r2SCAN+rVV10 predicts that Se2 Te2 Ti1 Zr1 (P3m1, trigonal) has a density of states within about 0.2 eV of the Fermi energy of 0.298 states/eV per atom.

DFT-HSE06 gives the beryllium mercury zinc sulfide BeHgZn2S4 (R3m, rhombohedral) (remark: without LO-TO splitting) a top zone-centre optical mode of 612 cm⁻¹.

DFT-r2SCAN gives the niobium vanadium nitride NbVN2 (Pmc2_1, orthorhombic) a theoretical density of 7.340 g/cc, an avg. NN distance r_NN of 2.129 Å, a unit-cell parameter a of 2.766 Å, a cell parameter along the b axis of 5.695 Å, a c lattice constant of 4.936 Å and an average distance from the V site to its 6 nearest neighbors of 2.118 Å.

PBEsol+D3(BJ) gives Cu4 S1 Se7 Sn2 Zn2 (P1, triclinic) (remark: doubtful: it includes the strain energy of another functional's geometry) a mixing enthalpy with respect to Pmn21 Cu2ZnSnS4 and Pmn21 Cu2ZnSnSe4 of 2.290 meV/atom.

DFT-HSE06 gives the calcium cobalt carbide Ca3CoC4 (C2/m, monoclinic) (+1% (100) biaxial strain) a mean atomic volume of 15.5 Å³ per atom.

DFT-PBEsol gives C2 Ge2 Ta1 V3 (P3m1, trigonal) a density of states within about 0.2 eV of the Fermi energy of 0.560 states/eV per atom, a G_H of 109.1 GPa, a Hill-averaged Young's modulus of 277.7 GPa, an elastic stiffness coefficient c11 of 315.2 GPa, an elastic stiffness coefficient c12 of 131.9 GPa and an elastic stiffness coefficient c13 of 159.4 GPa.

DFT-PBEsol gives the niobium titanium silicide NbTiSi2 (Pmn2_1, orthorhombic) a computed band gap E_g of 0.00 eV.

DFT-PBEsol predicts that the gallium aluminum nitride Ga3AlN4 (R3m, rhombohedral) (+0.8% uniaxial deformation along [11-20]) has a minimum optical phonon frequency ω_min at the Γ point (imaginary modes negative) of 102.5 cm⁻¹.